* RbAuI<sub>3</sub> (rubidium gold iodide) [#12]: r2SCAN with spin–orbit coupling (remark: The undoped crystal's own electrons and holes change the coefficient by 10 μV/K or more up to 10¹⁹ per cm³ at 600 K and up to 10²⁰ at 900 K, and the second set's often at heavier doping and lower temperature too. Those values, of which some even have their sign reversed, hang on the gap, and on giving electrons and holes the same relaxation time. r2SCAN usually makes a gap too narrow. HSE06 gives these bands a gap of 0.79 eV) undoped Seebeck coefficient (300 K) -295 μV/K, undoped Seebeck coefficient (600 K) -230 μV/K, undoped Seebeck coefficient (900 K) -198 μV/K
* YO<sub>2</sub> (yttrium oxide) [#2], at 300 kelvin: DFT-r2SCAN frequency below which heat is carried (50%) 68 cm-1, frequency below which heat is carried (90%) 187 cm-1
* 1T-zirconium diselenide, electrons: HSE06 with spin–orbit coupling Seebeck coefficient at 300 K (doping 1e+18 per cm³) -562 μV/K, Seebeck coefficient at 300 K (doping 1e+19 per cm³) -365 μV/K, Seebeck coefficient at 300 K (doping 1e+20 per cm³) -182 μV/K, Seebeck coefficient at 300 K (doping 1e+21 per cm³) -69 μV/K
* Ag<sub>2</sub>HgSiTe<sub>4</sub> [#121]: r2SCAN+rVV10 (remark: may be too low, without LO-TO splitting) highest phonon frequency 358 cm-1